DFT results

We ran r2SCAN+U on monoclinic Ca₂YMoO₆ (space group C2/m, No. 12) and found that its mean Bader basin volume V_Bader of Ca is 12.4 Å^3, its mean Bader basin volume V_Bader of Y is 12.0 Å^3, its mean Bader basin volume V_Bader of Mo is 9.2 Å^3 and its mean Bader basin volume V_Bader of O is 14.2 Å^3.
We ran r2SCAN+rVV10 on C12H8N2O4S2 (space group C2/c) and found that its mean Bader basin volume V_Bader of C is 10.2 Å^3, its mean Bader basin volume V_Bader of H is 5.8 Å^3, its mean Bader basin volume V_Bader of O is 16.1 Å^3, its mean Bader basin volume V_Bader of N is 7.2 Å^3 and its mean Bader basin volume V_Bader of S is 24.3 Å^3.
We ran DFT-r2SCAN on TiRhGa (space group P-62m) and found that its mean Bader basin volume V_Bader of Ti is 10.1 Å^3, its mean Bader basin volume V_Bader of Rh is 19.7 Å^3 and its mean Bader basin volume V_Bader of Ga is 14.6 Å^3.
When cubic Zr₃ZnN (space group Pm3̄m, No. 221) is calculated with DFT-r2SCAN, the mean Bader basin volume V_Bader of Zr is 16.9 Å^3, the mean Bader basin volume V_Bader of Zn is 24.4 Å^3 and the mean Bader basin volume V_Bader of N is 12.2 Å^3.
We ran DFT-r2SCAN on orthorhombic TiNbGa₂ (space group Amm2, No. 38) and found that its mean Bader basin volume V_Bader of Ti is 11.6 Å^3, its mean Bader basin volume V_Bader of Nb is 17.0 Å^3 and its mean Bader basin volume V_Bader of Ga is 18.4 Å^3.
When orthorhombic Ca₃WO₅Cl₂ (space group Pnma, No. 62) is calculated with DFT-r2SCAN, the mean Bader basin volume V_Bader of Ca is 12.4 Å^3, the mean Bader basin volume V_Bader of W is 9.9 Å^3, the mean Bader basin volume V_Bader of O is 15.4 Å^3 and the mean Bader basin volume V_Bader of Cl is 29.8 Å^3.
We ran DFT-r2SCAN on monoclinic K₂PuZrS₄ (space group P2/m, No. 10) and found that its mean Bader basin volume V_Bader of K is 20.8 Å^3, its mean Bader basin volume V_Bader of Pu is 20.9 Å^3, its mean Bader basin volume V_Bader of Zr is 14.0 Å^3 and its mean Bader basin volume V_Bader of S is 30.9 Å^3.
When triclinic NaH₂As₃O₉ (space group P1̄, No. 2) is calculated with DFT-r2SCAN, the mean Bader basin volume V_Bader of Na is 8.8 Å^3, the mean Bader basin volume V_Bader of H is 1.4 Å^3, the mean Bader basin volume V_Bader of As is 7.0 Å^3 and the mean Bader basin volume V_Bader of O is 15.7 Å^3.
We ran DFT-r2SCAN on cubic TbCu₂In (space group Fm3̄m, No. 225) and found that its mean Bader basin volume V_Bader of Tb is 16.4 Å^3, its mean Bader basin volume V_Bader of Cu is 17.0 Å^3 and its mean Bader basin volume V_Bader of In is 21.3 Å^3.
When monoclinic C₁₀H₁₁F₃O₂S (space group P2₁, No. 4) is calculated with r2SCAN+rVV10, the mean Bader basin volume V_Bader of C is 9.3 Å^3, the mean Bader basin volume V_Bader of H is 6.0 Å^3, the mean Bader basin volume V_Bader of O is 17.0 Å^3, the mean Bader basin volume V_Bader of S is 15.3 Å^3 and the mean Bader basin volume V_Bader of F is 15.4 Å^3.
When C7H7N5O3 (space group P-1) is calculated with r2SCAN+rVV10, the mean Bader basin volume V_Bader of C is 6.1 Å^3, the mean Bader basin volume V_Bader of H is 3.5 Å^3, the mean Bader basin volume V_Bader of O is 16.3 Å^3 and the mean Bader basin volume V_Bader of N is 13.1 Å^3.
We ran DFT-r2SCAN on LaAg2 (space group Imma) and found that its mean Bader basin volume V_Bader of La is 23.9 Å^3 and its mean Bader basin volume V_Bader of Ag is 24.6 Å^3.
When tetragonal LaRuAs₂ (space group I4/mmm, No. 139) is calculated with DFT-r2SCAN, the mean Bader basin volume V_Bader of La is 21.6 Å^3, the mean Bader basin volume V_Bader of Ru is 17.6 Å^3 and the mean Bader basin volume V_Bader of As is 23.5 Å^3.
When (N2H6)(BF4)2 (space group P-1) is calculated with r2SCAN+rVV10, the mean Bader basin volume V_Bader of B is 1.0 Å^3, the mean Bader basin volume V_Bader of N is 10.3 Å^3, the mean Bader basin volume V_Bader of H is 2.0 Å^3 and the mean Bader basin volume V_Bader of F is 14.5 Å^3.
We ran DFT-r2SCAN on Cs2PtH4 (space group P42/mnm) and found that its mean Bader basin volume V_Bader of Cs is 39.8 Å^3, its mean Bader basin volume V_Bader of Pt is 30.6 Å^3 and its mean Bader basin volume V_Bader of H is 10.8 Å^3.
When Sr3Au2Ge2 (space group C2/m) is calculated with DFT-r2SCAN, the mean Bader basin volume V_Bader of Sr is 20.6 Å^3, the mean Bader basin volume V_Bader of Au is 30.9 Å^3 and the mean Bader basin volume V_Bader of Ge is 35.7 Å^3.
We ran r2SCAN+U on Cs2Mg3NpF12 (space group R-3m) and found that its mean Bader basin volume V_Bader of Cs is 37.0 Å^3, its mean Bader basin volume V_Bader of Mg is 4.4 Å^3, its mean Bader basin volume V_Bader of Np is 16.6 Å^3 and its mean Bader basin volume V_Bader of F is 15.8 Å^3.
We ran DFT-r2SCAN on monoclinic Ti₃Rh₆Al (space group P2₁/m, No. 11) and found that its mean Bader basin volume V_Bader of Ti is 9.2 Å^3, its mean Bader basin volume V_Bader of Rh is 18.2 Å^3 and its mean Bader basin volume V_Bader of Al is 5.4 Å^3.
When PdPaS3 (space group P21/c) is calculated with DFT-r2SCAN, the mean Bader basin volume V_Bader of Pd is 17.6 Å^3, the mean Bader basin volume V_Bader of Pa is 18.8 Å^3 and the mean Bader basin volume V_Bader of S is 25.1 Å^3.
When CrPd2Pt (space group I-4m2) is calculated with DFT-r2SCAN, the mean Bader basin volume V_Bader of Cr is 10.2 Å^3, the mean Bader basin volume V_Bader of Pd is 15.3 Å^3 and the mean Bader basin volume V_Bader of Pt is 18.1 Å^3.
When monoclinic C₃H₁₀HgI₃N (space group P2₁/c, No. 14) is calculated with r2SCAN+rVV10, the mean Bader basin volume V_Bader of N is 8.7 Å^3, the mean Bader basin volume V_Bader of H is 6.4 Å^3, the mean Bader basin volume V_Bader of Hg is 27.3 Å^3, the mean Bader basin volume V_Bader of C is 9.7 Å^3 and the mean Bader basin volume V_Bader of I is 51.0 Å^3.
We ran DFT-r2SCAN on monoclinic RhSi₃P₃ (space group P2₁, No. 4) and found that its mean Bader basin volume V_Bader of Rh is 18.1 Å^3, its mean Bader basin volume V_Bader of Si is 10.5 Å^3 and its mean Bader basin volume V_Bader of P is 22.2 Å^3.
When La4Ni2In3 (space group P2/m) is calculated with DFT-r2SCAN, the mean Bader basin volume V_Bader of La is 24.7 Å^3, the mean Bader basin volume V_Bader of Ni is 19.9 Å^3 and the mean Bader basin volume V_Bader of In is 33.4 Å^3.
We ran r2SCAN+rVV10 on defect chalcopyrite CdAl₂Te₄ and found that its mean Bader basin volume V_Bader of Cd is 23.9 Å^3, its mean Bader basin volume V_Bader of Al is 8.6 Å^3 and its mean Bader basin volume V_Bader of Te is 46.2 Å^3.
We ran DFT-r2SCAN on Gd2MgIrO6 (space group P21/c) and found that its mean Bader basin volume V_Bader of Gd is 13.9 Å^3, its mean Bader basin volume V_Bader of Mg is 4.4 Å^3, its mean Bader basin volume V_Bader of Ir is 11.9 Å^3 and its mean Bader basin volume V_Bader of O is 12.1 Å^3.
We ran r2SCAN+U+rVV10 on orthorhombic chromium diiodide and found that its mean Bader basin volume V_Bader of Cr is 14.0 Å^3 and its mean Bader basin volume V_Bader of I is 43.4 Å^3.
When orthorhombic ZnRhSnS₄ (space group Imma, No. 74) is calculated with DFT-r2SCAN, the mean Bader basin volume V_Bader of Zn is 14.6 Å^3, the mean Bader basin volume V_Bader of Rh is 14.6 Å^3, the mean Bader basin volume V_Bader of Sn is 15.0 Å^3 and the mean Bader basin volume V_Bader of S is 23.2 Å^3.
We ran r2SCAN+rVV10 on YInSn2Cl8 (space group P-1) and found that its mean Bader basin volume V_Bader of Y is 14.2 Å^3, its mean Bader basin volume V_Bader of In is 31.4 Å^3, its mean Bader basin volume V_Bader of Sn is 25.2 Å^3 and its mean Bader basin volume V_Bader of Cl is 31.8 Å^3.
We ran r2SCAN+U+rVV10 on orthorhombic cesium tetrabromocuprate(II) (space group Pnma, No. 62) and found that its mean Bader basin volume V_Bader of Cs is 38.9 Å^3, its mean Bader basin volume V_Bader of Cu is 14.1 Å^3 and its mean Bader basin volume V_Bader of Br is 40.2 Å^3.
We ran r2SCAN+U on monoclinic CeTaO4 (space group P21/c) and found that its mean Bader basin volume V_Bader of Ce is 17.5 Å^3, its mean Bader basin volume V_Bader of Ta is 9.1 Å^3 and its mean Bader basin volume V_Bader of O is 13.6 Å^3.
We ran DFT-r2SCAN on tetragonal Sc₅Ni₄Rh (space group P4/mmm, No. 123) and found that its mean Bader basin volume V_Bader of Sc is 10.7 Å^3, its mean Bader basin volume V_Bader of Ni is 20.3 Å^3 and its mean Bader basin volume V_Bader of Rh is 23.1 Å^3.
We ran DFT-r2SCAN on rhombohedral Sr₂CaZn₉ (space group R3̄m, No. 166) and found that its mean Bader basin volume V_Bader of Sr is 19.0 Å^3, its mean Bader basin volume V_Bader of Ca is 15.1 Å^3 and its mean Bader basin volume V_Bader of Zn is 20.3 Å^3.